First-principles data

At the HSE06 level, SnSeS (space group P3m1, #156) shows a formation energy from the elements of -0.40 eV atom⁻¹. According to r2SCAN, cubic spinel zinc indium sulfide has a formation energy from the elements of -0.83 eV atom⁻¹. At the r2SCAN+rVV10 level, the rubidium thallium bromide RbTlBr3 (space group C2, #5) shows a formation energy from the elements of -1.17 eV atom⁻¹. According to r2SCAN+rVV10, Os2OCl8 (space group P-1, #2) has a formation energy from the elements of -0.73 eV atom⁻¹. At the r2SCAN level, B8Se12S3I6 (space group P2_1/m, #11) shows a formation energy from the elements of -0.17 eV atom⁻¹. According to r2SCAN, the rubidium yttrium chloride RbY2Cl7 (space group C2/m, #12) (no spin) has a formation energy from the elements of -2.58 eV atom⁻¹. At the r2SCAN level, the sodium zinc oxide Na2ZnO2 (space group Ibam, #72) shows a formation energy from the elements of -1.51 eV atom⁻¹. As measured, Na2ZnO2 (phase not stated) has a formation enthalpy of -188 kcal/mol (298 K). At the r2SCAN+rVV10 level, β-gallium(II) sulfide (space group P6_3/mmc, #194) shows a formation energy from the elements of -0.77 eV atom⁻¹. Measurements on it find a formation enthalpy of -194.1 kJ/mol (298 K). According to r2SCAN, the potassium platinum phosphide K2PtP2 (space group Cmcm, #63) has a formation energy from the elements of -0.43 eV atom⁻¹. According to PBE, WSb2O6 (space group P2_1/c, #14) has a formation energy from the elements of -1.58 eV atom⁻¹. According to LDA, In2HfI6 (space group P-31m) has a formation energy from the elements of -0.60 eV atom⁻¹. According to r2SCAN, the radium yttrium protactinium oxide Ra2YPaO6 (space group Fm-3m, #225) has a formation energy from the elements of -3.58 eV atom⁻¹. According to r2SCAN, NbW8Mn intermetallic (space group R3m, #160) (no spin) has a formation energy from the elements of 0.08 eV atom⁻¹. At the r2SCAN level, the lithium manganese mercury oxide Li2Mn2Hg13O3 (space group C2/m, #12) shows a formation energy from the elements of -0.65 eV atom⁻¹. According to rev-vdW-DF2, the palladium bromide PdBr4 (space group P2/c, #13) has a formation energy from the elements of -0.21 eV atom⁻¹. At the PBE+D3 level, SiF4 (space group I-43m) shows a formation energy from the elements of -3.14 eV atom⁻¹.